{"compound": "rubidium cadmium fluoride (RbCdF₃)", "space_group": "#221", "method": "revPBE+D3", "volume per atom [A^3/atom]": 18.6}
{"compound": "Bi₂InSbTe₄Se₂", "space_group": "#8", "method": "PET-OMat-S+D3(BJ) (machine-learned potential)", "volume per atom [A^3/atom]": 30.4}
{"compound": "NbS", "space_group": "P-6m2", "system": "(11-20) surface, 9.8 Å film", "method": "optB88-vdW", "near-Fermi-level density of states (DOS, window half-width ≈ 0.2 eV) [states/eV per atom]": 0.840}
{"compound": "cesium hexafluoroniobate (CsNbF₆)", "space_group": "#148", "system": "(112̄0) facet, film 4.0 angstroms in thickness", "method": "GGA-PBEsol", "electron affinity (EA) [eV]": 3.70}
{"compound": "InGaSe₂", "space_group": "#160", "system": "sheet, 3 layers thick", "method": "PBE0@PBE", "remark": "doubtful", "electron affinity (EA) [eV]": 4.40}
{"compound": "magnesium metavanadate (MgV₂O₆)", "space_group": "#38", "system": "neutral O monovacancy (v_O) (2-fold site), 36-atom cell, chemical potentials of the pure elements", "method": "r²SCAN", "remark": "doubtful: it includes the strain energy of another functional's geometry", "E_f [eV]": 4.82}
{"compound": "In₂Ga₂S₃Se", "space_group": "#6", "system": "Pb-for-In substitution (PbIn) (next to 1 Ga, 2 S and 1 Se), sublattice concentration 1/8", "method": "GGA-PBE", "total magnetization of the cell [Bohr magnetons]": 1, "largest single-site spin moment (m_max) [Bohr magnetons]": 0.150}
{"compound": "Zr2Ir", "space_group": "I4/mcm", "system": "(101) surface, 8.5 Å film", "method": "GGA-PBEsol", "average nearest-neighbour interatomic distance [angstrom]": 2.648, "film thickness (nucleus to nucleus) [angstrom]": 6.956, "minimum interatomic distance [angstrom]": 2.614}